Simulation summary

Compound	Case	Method	Remark	Result
cubic Y₂O₃	H-Al pair (Hᵢ–Al_Y), charge +1, C1 symmetry, local vibrational mode: the highest of 6, mainly a stretch of O-H	r2SCAN	the structure may be metastable in r2SCAN	KE(defect H)/KE(mode) 0.94; normalized kinetic energy distribution (KED) weight in the mode for a neighboring O atom 0.98 Å away from the defect's H 0.06; angle of the mode eigenvector to a ⟨110⟩ axis at the defect's hydrogen atom 5 °
clean (111) surface of copper	O atom (bonded to C and Si, and to Cu of the surface; one of 2 alike) of intact adsorbed Si(nPr)(OMe)3, coverage 0.67 per nm²	RPBE ΔSCF on r2SCAN+rVV10 geometries	not checked against measurements	core-level O 1s binding-energy shift (relative to O bonded to C and Si in gaseous Si(nPr)(OMe)3, after adding the adsorbate-free surface's work function) -0.30 eV
scandium and molybdenum co-doped ZrO₂, monoclinic P21/c polymorph, 6.25% and 3.12% of cation sites respectively	stress-free, one quasi-random Zr29Sc2MoO64 cell	r2SCAN+rVV10	-	Sc effective coordination number 6.4; average bond length l_av of Sc 2.146 angstrom; Zr effective coordination number 6.7; average bond length l_av of Zr 2.139 angstrom; Mo effective coordination number 5.9; average bond length l_av of Mo 1.951 angstrom
InGaZnO₄ in the amorphous phase	In atom (bonded to 6 O; 3.37 Å from the defect) at an O vacancy (charge +2; the missing O was bonded to 1 In, 1 Ga and 1 Zn; nearest metals In at 2.1 Å, Ga at 2.3 Å, Zn at 2.4 Å, In at 3.0 Å and In at 3.4 Å)	r2SCAN	not checked against measurements; a learned potential made the glass; without the cell's charged background, about 0.2 eV higher per unit of positive charge; with the core hole its sign may differ	In 1s BE shift (initial state only) vs. mean In BE of the defect-free film 0.06 eV; defect-induced initial-state shift in the In 1s binding energy of the same atom 0.25 eV
gas-phase dissociation MoMe3⁺ → MoMe2 + CH3⁺	-	ωB97M-V//ωB97X-D3(BJ)	not checked against measurements	E_diss at 0 K 4.81 eV
bare monoclinic-phase HfO₂ (001) substrate	surface Hf atom (bonded to 4 O, and to Cl of the adsorbate; 0.8 Å below the adsorbate-free surface's top heavy atom) beside reacted HCl (split into Cl (on Hf) and H (on O)), coverage 0.95 per nm²	r2SCAN+rVV10	the surface is metastable, as it has a lower form; other products may be lower	minimum bond distance r_min(Hf–O) 1.91 angstrom; longest Hf–O bond length 2.17 angstrom; Hf–Cl bond length to the adsorbate 2.41 angstrom
gas-phase reaction TeH(iPr) → TeH2 + propene	-	r2SCAN-D4//PBE0-D3(BJ)	not checked against measurements	single-step enthalpy barrier at 298 K 170.6 kJ/mol
bilayer of H-MoSTe (S-Mo-Te from the bottom) on WSe2 sliding from AbA BaB to AbA CbC stacking	sites lettered from the bottom, anions in capitals, strained to a common lattice	r2SCAN+rVV10	not checked against measurements	interlayer binding energy E_b (AbA BaB stacking) 21.87 meV/Å²; activation energy for sliding away from AbA BaB stacking 19.81 meV per unit cell; area-normalized sliding barrier from the AbA BaB state 2.069 meV/Å²; sliding energy barrier from AbA CbC stacking 8.99 meV per unit cell; maximum interlayer shear stress for sliding out of AbA BaB stacking 472 MPa